Relaxed structures from a DFT study of the aqueous oxidation of the Ge-Ge bond of Ge(OGeH3)2(GeH3)-GeH3 (a cluster model of germanium under its native oxide) by peracetic acid; 3 further explicit waters, multistep oxidation

They can include metastable forms and fragments. Learned potentials proposed many of the starting structures.

The reactants' complex (2 C, 5 Ge, 22 H and 8 O atoms, singlet), relaxed in B3LYP-D4 in a continuum of water:
37
pbc="F F F"
Ge -0.996 -1.574 -2.276
O -1.011 -1.034 -0.539
Ge -0.019 -1.59 0.874
Ge -1.622 -2.232 2.603
O 0.715 -0.013 1.411
Ge 2.288 0.285 2.271
Ge 1.737 -3.168 0.188
O 0.047 3.481 -0.263
O 1.203 2.662 -0.455
C 1.084 1.79 -1.479
C 2.31 0.94 -1.594
O 0.102 1.714 -2.189
O -1.081 2.012 1.54
O -3.01 0.73 0.054
O -2.575 2.495 -2.075
H 0.451 -1.506 -2.785
H -1.538 -3.014 -2.314
H -1.929 -0.586 -2.986
H -2.587 -1.059 2.86
H -2.425 -3.465 2.148
H -0.873 -2.569 3.907
H 3.409 -0.333 1.419
H 2.201 -0.38 3.655
H 2.384 1.813 2.363
H 1.071 -4.37 -0.506
H 2.477 -3.648 1.449
H 2.733 -2.499 -0.774
H -0.447 2.952 0.465
H 3.12 1.294 -0.946
H 2.632 0.922 -2.645
H 2.033 -0.085 -1.303
H -1.859 1.601 1.086
H -0.417 1.276 1.565
H -2.339 0.038 -0.167
H -2.97 1.349 -0.71
H -2.699 3.411 -1.784
H -1.602 2.359 -2.068

The products' complex (2 C, 5 Ge, 22 H and 8 O atoms, singlet), relaxed in B3LYP-D4 in a continuum of water:
37
pbc="F F F"
Ge 0.374 2.879 -0.875
O -0.138 1.456 0.156
Ge 0.924 0.334 1.094
Ge 2.011 1.377 3.012
O 2.031 -0.38 -0.135
Ge 3.68 0.261 -0.626
Ge -1.475 -1.054 2.752
O -0.181 -1.021 1.461
O -2.541 0.592 -0.277
C -2.815 0.354 -1.545
C -4.214 -0.137 -1.78
O -1.988 0.506 -2.443
O -0.752 -2.733 -0.664
O 0.451 -0.886 -2.422
O 2.051 -3.209 -0.098
H 1.239 3.782 0.016
H 1.16 2.321 -2.07
H -0.954 3.526 -1.279
H 2.34 2.829 2.641
H 3.283 0.577 3.319
H 1.017 1.313 4.18
H 4.685 -0.815 -0.196
H 3.88 1.591 0.115
H 3.602 0.432 -2.147
H -1.938 0.391 2.986
H -0.832 -1.667 4.005
H -2.572 -1.945 2.156
H -1.584 0.91 -0.149
H -4.296 -1.158 -1.373
H -4.443 -0.152 -2.852
H -4.936 0.492 -1.239
H -0.634 -2.135 0.109
H -0.411 -2.188 -1.408
H 1.03 -0.641 -1.669
H -0.295 -0.253 -2.39
H 2.139 -2.233 -0.064
H 1.101 -3.318 -0.302

An intermediate (2 C, 5 Ge, 22 H and 8 O atoms, singlet), relaxed in B3LYP-D4 in a continuum of water:
37
pbc="F F F"
Ge 0.207 1.107 2.92
O 0.265 0.892 1.105
Ge -0.44 -0.449 0.103
Ge 0.32 -0.331 -2.223
O -2.065 1.328 -0.622
Ge -2.934 2.331 0.639
Ge -2.443 -1.625 0.881
O 0.888 -1.648 0.91
O 0.91 -2.903 0.214
C 2.096 -3.151 -0.369
C 2.077 -4.469 -1.083
O 3.042 -2.387 -0.322
O 3.096 0.403 0.4
O -0.808 3.149 -2.235
O 0.954 3.213 -0.163
H 1.646 0.895 3.413
H -0.273 2.549 3.132
H -0.768 0.067 3.484
H -0.893 -0.104 -3.141
H 1.003 -1.656 -2.602
H 1.318 0.828 -2.374
H -4.332 2.65 0.086
H -2.105 3.601 0.881
H -2.991 1.422 1.872
H -3.716 -1.062 0.23
H -2.258 -3.097 0.467
H -2.553 -1.542 2.413
H 2.199 0.674 0.67
H 2.977 -5.036 -0.805
H 2.12 -4.266 -2.165
H 1.174 -5.048 -0.856
H 2.997 -0.554 0.219
H 0.688 2.38 0.3
H -0.365 2.74 -2.994
H -1.647 1.931 -1.288
H 0.717 3.924 0.451
H -0.103 3.243 -1.545
